c-In2O3, Mg(In), charge 0, spin 1/2, on the In site with 6 O at a mean 2.19 Å, about C2 symmetry, nucleus: In with 5 O at 2.12 to 2.21 Å, 2.51 Å from the atom with the most spin, mean of 2 alike
functional: PBEsol on HSE06 geometries
remark: a lower, rearranged state exists
CQ(¹¹⁵In): -109 MHz
atomic spin population (Voronoi partitioning): 0.002 electrons

InGaZnO4 (space group P2/m), (Sn(Ga) + V(Zn)) complex, Ga and Zn ordered in rows, charge 0, spin 1/2, about C1 symmetry, nucleus: In with 6 O at 2.13 to 2.22 Å, 2.22 Å from the atom with the most spin, the lower in isotropic coupling's size of 2 such
functional: HSE06
remark: this charge is never the stable one
CQ(¹¹⁵In): 189 MHz
asymmetry parameter η: 0.60
atomic spin population (Voronoi partitioning): -0.006 electrons
site-projected net spin of s character (PAW sphere): -0.007 electrons
site-projected net spin of p character (PAW sphere): -0.006 electrons
d-orbital spin population in the atom's PAW sphere: 0.004 electrons